DFT results

bare α-Al2O3(0001), surface O atom (bonded to 5 Al; 2.1 Å below the adsorbate-free surface's top heavy atom) beside reacted trisilylamine (split into H8NSi3 (on Al and O) and H (on Al)), coverage 0.73 per nm² | PBEsol ΔSCF on r²SCAN+rVV10 geometries (remark: its lab check passed, but had no case like this; other products may be lower) | core-level O 1s binding energy (from the vacuum level of the adsorbate-free surface, calibrated to one measured line) 535.96 eV | core-level O 1s binding-energy shift (relative to the substrate's own line) 0.49 eV
hydroxylated monoclinic HfO2(-111), with 2.3 terminal OH and 2.3 bridging OH per nm², O atom (in C5H7O2; bonded to C, and to Hf of the surface; accepting an H bond from O; one of 2 alike) of reacted acetylacetone (enol) (split into C5H7O2 (on Hf) and H (on O)), coverage 0.76 per nm² | PBEsol ΔSCF on r²SCAN+rVV10 geometries (remark: its lab check passed, but had no case like this; other products may be lower) | core-level O 1s binding energy (from the vacuum level of the adsorbate-free surface, calibrated to one measured line) 536.81 eV | core-level O 1s binding-energy shift (relative to the substrate's own line) 1.46 eV
amorphous SiO2 surface at a coverage of 4.1 OH per nm², surface O atom (bonded to Si, and to Si of the adsorbate; 0.4 Å below the adsorbate-free surface's top heavy atom) beside the adsorbed product of the step O-H* + SiMe3(OMe) → O-SiMe2(OMe)* + CH4, adsorbed at a surface density of 0.69 × 10¹⁴ per cm² | PBEsol ΔSCF on r²SCAN+rVV10 geometries (remark: its lab check passed, but had no case like this; one small patch, and a learned potential made the glass; the surface is metastable, as it has a lower form; the product may have lower forms) | core-level O 1s binding energy (from the vacuum level of the adsorbate-free surface, calibrated to one measured line) 537.82 eV | core-level O 1s binding-energy shift (relative to the substrate's own line) -0.34 eV
clean W(110), O atom (in C5MoO5; bonded to C; one of 3 alike) of reacted Mo(CO)6 (split into C5MoO5 (on W) and CO (on W)), adsorbed at a surface density of 0.88 × 10¹⁴ per cm² | PBEsol ΔSCF on r²SCAN+rVV10 geometries (remark: its lab check passed, but had no case like this; other products may be lower) | core-level O 1s binding energy (from the Fermi level, calibrated to one measured line) 532.33 eV